Simulation summary

HSE06 on r²SCAN geometries gives an O atom (bonded to 3 In; 2.95 Å from the defect) at an O vacancy holding two H (charge 0; as two H on metals; the missing O was bonded to 1 In and 2 Ga; nearest metals Ga at 2.0 Å, Ga at 2.1 Å, In at 2.4 Å, In at 2.9 Å and Ga at 3.6 Å) in amorphous ternary oxide containing indium and gallium in a mole ratio of 2 to 1 (remark: such values missed their lab check; a learned potential made the glass) a ¹⁷O quadrupole coupling C_Q (eQV_zz/h) of 4.82 MHz.

r²SCAN with semicore states predicts that a Ga atom (bonded to 5 O at 1.85 to 2.03 Å) in amorphous ternary oxide containing indium and gallium in a mole ratio of 1 to 5 (defect-free, melt-quenched sample 6) (remark: such values missed their lab check; a learned potential made the glass) has a ⁷¹Ga quadrupolar coupling constant C_Q of 12.0 MHz.

r2SCAN gives an ordered alloy formed by replacing 1 out of every 4 Al atoms with Y in AlN (space group P6₃mc, No. 186) (B4 (wurtzite) lattice, electrically neutral P3m1 cell of Al₃YN₄, layered ordering with all-Y (0001) planes, [1̄21̄0] shear deformation on (101̄0), all other stresses held at zero) (remark: the cell distorts with no load, and only one orientation of that was followed; a plane has slipped, so the cell is no longer wurtzite) a τ_true(γ = 21%) of 14.6 GPa and a τ_true(γ = 24.5%) of 14.1 GPa.

HSE06-D3(BJ)//r²SCAN+rVV10 gives the reaction O-H* + VOCl3 → O-VOCl2* + HCl (first ligand exchange) on OH-terminated α-Al₂O₃(0001) with a bridging-OH coverage of 15.3 per nm² (A = 1.37 nm² per surface cell) (remark: r2SCAN+rVV10 missed its lab check on barriers; a higher saddle may lie on the way; the saddle covers only a later part of the step; the saddle covers only part of the step) an Eb,rev referenced to the adsorbed products of 0.32 eV.

r2SCAN predicts that an O atom (bonded to 1 Ga and 2 Zn; 2.96 Å from the defect) at interstitial H (charge -1; as a hydroxyl; nearest metals Ga at 2.4 Å, Zn at 2.5 Å, Ga at 2.7 Å, Zn at 2.8 Å and Ga at 2.9 Å) in amorphous ternary oxide containing gallium and zinc in a mole ratio of 2 to 1 (remark: such values missed their lab check; a learned potential made the glass; metals trap two of the electrons; includes a lasting rearrangement of the glass) has a ¹⁷O quadrupole coupling C_Q (eQV_zz/h) of 5.49 MHz and an asymmetry ηQ of the quadrupole coupling tensor of 0.16.

one-shot HSE06 on r²SCAN+rVV10 orbitals and geometries gives a Pca2_1 ZrO₂ (011) slab in vacuum (8 cation layers) (polarization along c, NH substituted for O on both surfaces, 3 per surface per 38 Å² cell) (remark: not checked against measurements; sensitive to the arrangement of H; the k-mesh can miss a band edge) an ionization energy of the negative polar surface of 5.23 eV and a χ (P⁻ surface) of 1.17 eV.

r²SCAN ΔSCF on r²SCAN+rVV10 geometries gives a C atom (in C9H15Pt; bonded to 3 H and Pt; one of 3 alike) of the adsorbed product of the step Pt(MeCp)Me3 → C9H15Pt* + H* (Pt(MeCp)Me3 dissociates at a C-H bond of the ring's methyl) on clean (0001) surface of ruthenium (surface coverage 0.99 nm⁻²) (remark: not checked against measurements; the product may have lower forms; a charge-transfer final state, so the main line may lie higher) a C 1s BE shift (adsorbate-free surface WF added, ref. C bonded to 3 H and Pt in MeCpPtMe3 gas) of 0.25 eV.

PBEsol ΔSCF on r²SCAN+rVV10 geometries gives a C atom (in C2H6Al; bonded to 3 H and Al, and to Cu of the surface) of the adsorbed product of the step AlMe3 → AlMe2* + Me* on bare Cu(110) (coverage 0.93 per nm²) (remark: not checked against measurements; the product may have lower forms) a ΔBE(C 1s) vs. C bonded to 3 H and Al in AlMe3(g) (adsorbate-free surface work function added) of -1.23 eV.

optB88-vdW//rev-vdW-DF2 predicts that the reaction ScCp2Cl* → Sc(cyclo[CCHCHCHCH])CpCl* + H* on Sc/Si-terminated ScSi(010) (axes c < a < b) (remark: the same calculation in rev-vdW-DF2 missed its lab check) has an activation barrier relative to the adsorbed reactant of 0.66 eV and a transition-state energy relative to the gas-phase reactant of -1.92 eV.

RPBE//r²SCAN+rVV10 predicts that the reaction Al(OiPr)2* + F* + iPrOH(g) → Al(OiPr)3* + HF(g) at the added Al atom (originally bonded to 5 F) on α-AlF₃(011̄2) with a single AlF₃ ad-unit (surface area of 1.92 nm² per cell) (remark: not checked against measurements) has an energy of reaction for ligand uptake of 1.09 eV.

HSE06 predicts that interstitial oxygen near the interface between amorphous Al₂O₃ and the underlying amorphous In₃GaZn₂O₈ (2.7 Å into the amorphous In3GaZn2O8 from interface 1, bonded to 1 In + 1 O + 1 Zn at charge +1, bonded to 2 Ga + 1 In at charge -2) (remark: one site in one model; a metastable level; the glass itself may hold the carrier; not converged with the cell's size; this method missed its lab check) has an E(-1/-2) − EV, with EV of amorphous In₃GaZn₂O₈ of 0.95 eV, an Ec − E(-1/-2), amorphous In₃GaZn₂O₈ of 1.31 eV, an E(-1/-2) − EV, with EV of amorphous Al₂O₃ of 0.79 eV and an Ec − E(-1/-2), amorphous Al₂O₃ of 4.65 eV.

HISS predicts that O vacancy near the amorphous La₂O₃/amorphous HfO₂ interface (distance to interface 1 = 0.5 Å, in a-HfO₂, nearest neighbors 2 × Hf, 2 × La) (remark: one site in one model; the same calculation in HSE06 missed its lab check) has a disproportionation energy U_eff for 2 D^q → D^(q+1) + D^(q−1), q = 0 of 0.73 eV and a disproportionation energy U_eff for 2 D^q → D^(q+1) + D^(q−1), q = -1 of 0.11 eV.

DD-r²SCAN predicts that a Zn dopant on an In site paired with an interstitial H atom (Zn_In–Hᵢ) in cubic In₂O₃ (6-fold O-coordinated In site, mean distance 2.19 Å, total magnetic moment 1 μB for q = +1 and 0 μB for q = 0, metastable configuration for q = +1) (remark: such values missed their lab check) has a reorganisation energy λ for q = +1, starting at the q = 0 equilibrium geometry of 0.72 eV, a mean number of phonons emitted (Huang–Rhys factor) on relaxing in charge state +1 from the charge 0 geometry of 22, an effective phonon energy ħΩ in charge state +1, along the +1/0 configuration coordinate of 26 meV, a reorganisation energy λ for q = 0, starting at the q = +1 equilibrium geometry of 1.40 eV, a mean number of phonons emitted (Huang–Rhys factor) on relaxing in charge state 0 from the charge +1 geometry of 38 and an effective phonon energy ħΩ in charge state 0, along the +1/0 configuration coordinate of 34 meV.

r²SCAN with a full core hole gives an O atom (of a hydroxyl; neighbours Ga at 2.04 Å (which has 5 O), Zn at 2.16 Å (5 O), In at 2.18 Å (6 O); H at 1.001 Å; 1.0 Å from the defect) at interstitial H (charge +1; as a hydroxyl; nearest metals Zn at 2.3 Å, Ga at 2.4 Å, Zn at 2.4 Å, In at 2.6 Å and Zn at 2.7 Å) in amorphous InGaZnO₄ quenched at 3 K/ps (remark: such values missed their lab check; a learned potential made the glass) an O K-edge XAS onset shift vs. the same atom in the defect-free structure of 1.66 eV and a change in oxygen K-edge X-ray absorption centroid energy from that of the same atom without the defect of 1.10 eV.

HISS predicts that the near-interface V_Ga-2H complex at Al₂SiO₅ on GaN(0001) (interface 1 (Al₂SiO₅ on Ga-polar GaN(0001)), 3.5 Å into the GaN) (remark: one site in one model; a metastable level in HSE06; includes a wider rearrangement of the stack; an unsure charge correction; a broken-symmetry spin state; the same calculation in HSE06 missed its lab check) has an energy of the +2/+1 transition level relative to the valence-band edge of GaN of 1.85 eV.

r2SCAN predicts that an O vacancy near the interface of SiO₂ on polar Al₀.₂₅Ga₀.₇₅N surfaces (5.6 Å into amorphous SiO₂ from interface 1 (metal-polar Al₀.₂₅Ga₀.₇₅N(0001)/SiO₂), site bonded to 2 Si) (remark: one site in one model; shallow levels aren't counted) has a stable charge state at the VBM of Al₀.₂₅Ga₀.₇₅N of 2 e and a stable charge state at the CBM of Al₀.₂₅Ga₀.₇₅N of 0.00 e.